Calculated properties

formula  functional  remark  result
SiO$_2$ (100) [P4$_3$2$_1$2]/CdSe (0001)A [P6$_3$mc]  r²SCAN+rVV10  -  work of separation W$_{sep}$ 1.75 J/m2; minimum atom–atom distance between film and substrate 2.15 Å; interface dipole potential 2.87 eV
TiN (100) [Fm$\bar{3}$m]/OsSb$_2$ (101) [Pnnm]  r²SCAN+rVV10  -  minimum atom–atom distance between film and substrate 2.12 Å; interface dipole potential -1.92 eV
Ca$_3$SnO (110) [Pm$\bar{3}$m]/PbTe (100) [Fm$\bar{3}$m]  r²SCAN+rVV10  -  work of separation W$_{sep}$ 0.889 J/m2; minimum atom–atom distance between film and substrate 3.01 Å; interface dipole potential -1.45 eV
ScAs (100) [Fm$\bar{3}$m]/FeCo (110) [Pm$\bar{3}$m]  r²SCAN+rVV10  -  work of separation W$_{sep}$ 2.48 J/m2; minimum atom–atom distance between film and substrate 2.39 Å; contact potential V$_c$ -0.687 eV
Re (0001) [P6$_3$/mmc]/Cr$_2$O$_3$ (0001) [R$\bar{3}$c]  r²SCAN+rVV10  -  minimum atom–atom distance between film and substrate 2.24 Å; interface dipole potential 1.86 eV
R-3m Pt3Te4(0001) on R-3m KLuS2(0001)  r²SCAN+rVV10  -  minimum atom–atom distance between film and substrate 3.58 Å; interface dipole potential 2.86 eV
Co$_2$Si (100) [Pnma]/BiVO$_4$ (010) [C2/c]  r²SCAN+rVV10 with HSE06 band edges  this method failed a lab check: a barrier's change between two metals on one substrate  electron Schottky barrier 0.449 eV; hole Schottky barrier 2.69 eV
HfSiO$_4$ (101) [I4$_1$/amd]/C (100) [Fd$\bar{3}$m]  r²SCAN+rVV10  -  minimum atom–atom distance between film and substrate 1.43 Å; interface dipole potential -2.34 eV
junction between LaAl$_{0.75}$Sc$_{0.25}$O$_3$ and AgTa$_{0.5}$Sb$_{0.5}$O$_3$, coherently strained to (001)-oriented LaAl$_{0.75}$Sc$_{0.25}$O$_3$  a dielectric-dependent hybrid + SOC  -  VBO (LaAl$_{0.75}$Sc$_{0.25}$O$_3$ relative to AgTa$_{0.5}$Sb$_{0.5}$O$_3$) -0.478 eV; theoretical band gap of LaAl$_{0.75}$Sc$_{0.25}$O$_3$ 5.93 eV; theoretical band gap of AgTa$_{0.5}$Sb$_{0.5}$O$_3$ 3.78 eV
BN (110) [F$\bar{4}$3m]/AgI (110) [F$\bar{4}$3m]  r²SCAN+rVV10  -  work of separation W$_{sep}$ 0.218 J/m2; minimum atom–atom distance between film and substrate 2.52 Å; interface dipole potential -0.551 eV
Ni$_3$Si (110) [Pm$\bar{3}$m]/MgNb$_2$O$_6$ (010) [Pbcn]  r²SCAN+rVV10  this method failed a lab check: work of separation  work of separation W$_{sep}$ 1.79 J/m2
Rh (111)–CaMoO$_4$ (112) interface  r²SCAN+rVV10  -  equilibrium interfacial distance d$_0$ 1.54 Å